Computed values

According to LAK ΔSCF on r²SCAN geometries, a metal with a share of the trapped electrons at interstitial H (charge -1; with two electrons trapped on metals) in amorphous 3:1:1 indium-gallium-zinc oxide (remark: not checked against measurements; a learned potential made the glass; most sites may ionize in a larger cell; most sites include a lasting rearrangement of the glass; most sites are probably less stable than at charge +1) has a Ga 2p ΔBE spread (1σ over the 9 selected sites that are Ga) of 0.21 eV. At the LAK ΔSCF on r²SCAN geometries level, the nearest metal to an H on metal at an O vacancy holding two H (charge +2) in amorphous gallium zinc oxide with an atomic Ga:Zn ratio of 1:2 (remark: not checked against measurements; a learned potential made the glass) shows a Ga 2p ΔBE spread (1σ over the 4 selected sites that are Ga) of 0.45 eV. At the HSE06 ΔSCF on r²SCAN geometries level, the metal atom (of those within 4 Å) whose 1s level changes most at interstitial H (charge +1) in amorphous 2:1:3 indium-gallium-zinc oxide (remark: not checked against measurements; a learned potential made the glass; some sites include a lasting rearrangement of the glass) shows a Ga 2p ΔBE spread (1σ over the 4 selected sites that are Ga) of 0.22 eV and an In 3d ΔBE spread (1σ over the 12 selected sites that are In) of 0.34 eV. According to HSE06 ΔSCF on r²SCAN geometries, a metal with a share of the trapped electrons at an O vacancy holding one H (charge -1; with two electrons trapped on metals) in amorphous 5:1:3 indium-gallium-zinc oxide (remark: not checked against measurements; a learned potential made the glass; most sites may ionize in a larger cell; most sites are probably less stable than at charge +1) has a Ga 2p ΔBE spread (1σ over the 4 selected sites that are Ga) of 0.30 eV and an In 3d ΔBE spread (1σ over the 30 selected sites that are In) of 0.20 eV. At the r²SCAN ΔSCF level, the metal atom (of those within 4 Å) whose 1s level changes most at interstitial H (charge +1) in InGaZnO4 (amorphous, low density, 5.24 g/cm³) (remark: not checked against measurements; a learned potential made the glass; some sites aren't minima in HSE06; some sites include a lasting rearrangement of the glass) shows a Ga 2p ΔBE spread (1σ over the 13 selected sites that are Ga) of 0.22 eV. At the r²SCAN ΔSCF level, the nearest metal to an H on metal at an O vacancy holding one H (charge -1; with two electrons trapped on metals) in amorphous 2:1:2 indium-gallium-zinc oxide (remark: not checked against measurements; a learned potential made the glass; most sites may ionize in a larger cell; some sites include a lasting rearrangement of the glass; most sites are probably less stable than at charge +1) shows a Ga 2p ΔBE spread (1σ over the 7 selected sites that are Ga) of 0.21 eV.